At the HISS level, molybdenum iron silicide (MoFe3Si2) (space group P4/mmm, tetragonal) shows a volume of 10.6 Å³ per atom. According to HSE, barium lanthanum hydride (BaLaH5) (space group C2/c, monoclinic) has a lowest optical phonon at the zone centre (negative if imaginary) of -210.5 cm⁻¹. According to HSE, SrAu2AlSn (space group Imm2) has a computed band gap of 0.00 eV. At the GFN1-xTB (tight binding) level, magnesium titanium oxide (MgTi2O4) (space group Fd-3m, cubic) (+2% uniaxial strain along [001]) shows a density of states within about 0.4 eV of the Fermi level of 1.109 states/eV per atom, an energy relative to the unstrained cell of 0.521 meV/atom and a uniaxial stress, positive in tension of 0.905 GPa.